crystal & symmetry & functional & excess enthalpy over a mechanical mixture of P21/c FeSbSe and P21/c FeSbS [meV per atom] \\
\hline
Fe4Sb4SeS3 & P1 & DFT-r2SCAN & 8.002 \\